r2SCAN run on monoclinic CuGe2P3 (Cc), Si-for-Ge substitution (Si_Ge) (site 1 of 2), 1 in 12 finished: cell parameter a = 6.523 Å, unit cell dimension b = 11.32 Å, lattice constant c = 6.536 Å, average bond length at the dopant site (4 nearest neighbors) = 2.278 Å, relative variation of the volume per atom = -0.582 %
PBEsol run on ZrSi2-type HfGe2(100) surface, 9.5 Å film (remark: doubtful: the cell's symmetry or starting geometry may have kept it from a lower structure) finished: WF = 4.5 eV
HSE06 run on MgLaCuGa (F-43m), neutral La-on-Mg antisite, 32-atom cell finished: density of states N(E) averaged over approximately E_F ± 0.4 eV = 0.379 states/eV per atom
PBEsol run on rhombohedral SrNiCu2 (R3m) finished: density of states N(E) averaged over approximately E_F ± 0.2 eV = 0.464 states/eV per atom, average v_F = 5.317 10⁵ m/s, Voigt–Reuss–Hill shear modulus = 31.03 GPa, E_VRH = 80.95 GPa, elastic tensor component C11 = 169.6 GPa, elastic tensor component C12 = 61.00 GPa
HSE06 run on cubic MgSc3O (Pm-3m), neutral Sc vacancy (V_Sc), 40-atom cell finished: density of states N(E) averaged over approximately E_F ± 0.4 eV = 0.446 states/eV per atom
HSE06 run on tetragonal Ir2Pt(100) surface (I4/mmm), 9.6 Å film finished: density of states N(E) averaged over approximately E_F ± 0.2 eV = 0.942 states/eV per atom
TM run on InSb2Se, neutral Se antisite on the In site (Se_In) in a sheet, 36-atom cell, from the pure elements (remark: doubtful: it includes the strain energy of another functional's geometry) finished: E_f = 1.7 eV
PBEsol run on Ca3N2 (R-3c), (10-10) surface, 3.5 Å film finished: EA = 1.9 eV
r2SCAN run on tetragonal Sr4BiP2 (I-42d), Eu-for-Sr substitution (Eu_Sr), 1 in 16 finished: density of states N(E) averaged over approximately E_F ± 0.4 eV = 0.793 states/eV per atom, spin polarisation near the Fermi level = 18.08 %, net spin magnetic moment per cell = 5.753 μ_B, max. atomic spin moment m_s = 6.655 μ_B
r2SCAN run on MnTe2S6 (C2/m), sheet, 2 layers finished: max. atomic spin moment m_s = 3.046 μ_B
rVV10 run on Hf3PtSe8 (P-3m1), neutral Pt-on-Se antisite (site 4 of 4), 48-atom cell, from the pure elements finished: E_f = 1.5 eV
PBEsol+D3(BJ) run on monoclinic NaAsS2(100) surface (C2/c), 13.2 Å film (remark: doubtful: it includes the strain energy of another functional's geometry) finished: E_surf = 0.5 J/m^2